Simulation summary

CsKPdH4 in I-4m2, (100) surface, 9.1 Å film | HISS+SOC | computed bandgap energy 4.15 eV